DFT results

Task: estimate the LDA result for P substituting for O (next to 3 Cd and 1 Mg) in MgCdZnO3 (P3m1) (1 in 18).
Answer: total spin moment ms of the cell 1.079 μB and maximum local spin moment 0.679 μB